crystal & space group & functional & result \\
\hline
triclinic LaAu$_6$Al$_3$ & P1 & r2SCAN meta-GGA & ε″ (interband, 0.5 eV) 87; ε″ (interband, 0.75 eV) 56; ε″ (interband, 1 eV) 47; ε″ (interband, 1.25 eV) 35; ε″ (interband, 1.5 eV) 31; ε″ (interband, 2 eV) 20 \\
tetragonal ZnAuTe$_2$ & I$\bar{4}$2d & r2SCAN+rVV10 & ε″ (interband, 0.5 eV) 13; ε″ (interband, 0.75 eV) 22; ε″ (interband, 1 eV) 17; ε″ (interband, 1.25 eV) 7.0; ε″ (interband, 1.5 eV) 3.9; ε″ (interband, 2 eV) 1.0 \\
cubic Mn$_3$Sn & Fm$\bar{3}$m & r2SCAN meta-GGA & ε″ (interband, 0.5 eV) 29; ε″ (interband, 0.75 eV) 30; ε″ (interband, 1 eV) 25; ε″ (interband, 1.25 eV) 21; ε″ (interband, 1.5 eV) 29; ε″ (interband, 2 eV) 13 \\
tetragonal FeCo$_3$Ga$_2$ & P4/mmm & r2SCAN meta-GGA & ε″ (interband, 3 eV) 13; ε″ (interband, 5 eV) 7.6 \\
tetragonal TaVCrRu & P4mm & r2SCAN meta-GGA & ε″ (interband, 0.5 eV) 65; ε″ (interband, 0.75 eV) 42; ε″ (interband, 1 eV) 43; ε″ (interband, 1.25 eV) 55; ε″ (interband, 1.5 eV) 54; ε″ (interband, 2 eV) 31 \\
tetragonal SrCu$_2$ & I4$_1$/amd & r2SCAN meta-GGA & ε″ (interband, 3 eV) 6.8; ε″ (interband, 5 eV) 3.0 \\
cubic TaMn$_2$ & Fd$\bar{3}$m & r2SCAN meta-GGA & ε″ (interband, 3 eV) 22; ε″ (interband, 5 eV) 11 \\
HfSiP & P4/nmm & r2SCAN meta-GGA & ε″ (interband, 3 eV) 17; ε″ (interband, 5 eV) 16 \\